DFT results

Sc₂N (Fd3̄m), spin-orbit: if heavy | phonons alone in r2SCAN, at 300 K | ρph(300 K) from r2SCAN with any SOC correction: 41.60 uOhm cm | r2SCAN electron mean free path at 300 K, including any spin-orbit correction: 4.1 nm
Y₃RbS₄ (R3̄m), spin-orbit: if heavy | phonons alone in r2SCAN, at 300 K | ρph(300 K) from r2SCAN with any SOC correction: 84.02 uOhm cm | r2SCAN electron mean free path at 300 K, including any spin-orbit correction: 3.2 nm
Sc₃Se₂S₂ (R3̄m), spin-orbit: if heavy | phonons alone in r2SCAN, at 300 K | ρph(300 K) from r2SCAN with any SOC correction: 97.66 uOhm cm | r2SCAN electron mean free path at 300 K, including any spin-orbit correction: 3.6 nm
Hf4N3 (R-3m), spin-orbit: if heavy | the Boltzmann equation for a metal (on r2SCAN's electron-phonon coupling, with PBEsol's spin-orbit correction) | ρph(300 K) from r2SCAN with any SOC correction: 35.96 uOhm cm | electrical resistivity due to phonon scattering at 300 K in the direction of highest conductivity (r²SCAN plus any spin-orbit coupling correction): 28.16 uOhm cm | resistivity along the most resistive direction divided by that along the least resistive (r²SCAN, any spin-orbit correction included): 1.48 | r2SCAN electron mean free path at 300 K, including any spin-orbit correction: 4.6 nm | electron mean free time in the Drude model at 300 K: 7.81 fs | 300 K resistivity of 8-nm-wide square nanowires from r2SCAN, corrected for spin-orbit interaction where applicable: 44.4 uOhm cm
TiSc₂N₃ (P3̄m1), spin-orbit: if heavy | phonons alone in r2SCAN, at 300 K | ρph(300 K) from r2SCAN with any SOC correction: 22.57 uOhm cm | r2SCAN electron mean free path at 300 K, including any spin-orbit correction: 7.3 nm
alpha-zirconium (P6₃/mmc), spin-orbit: if heavy | phonons alone in r2SCAN, at 300 K | ρph(300 K) from r2SCAN with any SOC correction: 42.15 uOhm cm | r2SCAN electron mean free path at 300 K, including any spin-orbit correction: 3.9 nm
Ca3Ni6RuB2 (Cm), spin-orbit: if heavy | phonons alone in r2SCAN, at 300 K | ρph(300 K) from r2SCAN with any SOC correction: 58.99 uOhm cm | r2SCAN electron mean free path at 300 K, including any spin-orbit correction: 3.3 nm
CuTh₂C₂ (I4/mmm), spin-orbit: if heavy | the Boltzmann equation for a metal (on r2SCAN's electron-phonon coupling, with PBEsol's spin-orbit correction) | ρph(300 K) from r2SCAN with any SOC correction: 32.74 uOhm cm | electrical resistivity due to phonon scattering at 300 K in the direction of highest conductivity (r²SCAN plus any spin-orbit coupling correction): 31.58 uOhm cm | resistivity along the most resistive direction divided by that along the least resistive (r²SCAN, any spin-orbit correction included): 1.06 | r2SCAN electron mean free path at 300 K, including any spin-orbit correction: 6.9 nm | electron mean free time in the Drude model at 300 K: 12.3 fs | 300 K resistivity of 8-nm-wide square nanowires from r2SCAN, corrected for spin-orbit interaction where applicable: 63.8 uOhm cm
ZrHf₃BN₃ (R3m), spin-orbit: if heavy | the Boltzmann equation for a metal (on r2SCAN's electron-phonon coupling, with PBEsol's spin-orbit correction) | ρph(300 K) from r2SCAN with any SOC correction: 31.63 uOhm cm | electron-phonon resistivity at 300 K along the direction of highest conductivity: 29.43 uOhm cm | resistivity anisotropy ρ_max/ρ_min: 1.26 | r2SCAN electron mean free path at 300 K, including any spin-orbit correction: 5.8 nm | τ_Drude (300 K, r2SCAN, SOC-corrected where applicable): 6.4 fs | 300 K resistivity of 8-nm-wide square nanowires from r2SCAN, corrected for spin-orbit interaction where applicable: 46.6 uOhm cm
GaCu₂Ba (P6₃/mmc), spin-orbit: if heavy | phonons alone in r2SCAN, at 300 K | ρph(300 K) from r2SCAN with any SOC correction: 26.56 uOhm cm | r2SCAN electron mean free path at 300 K, including any spin-orbit correction: 5.4 nm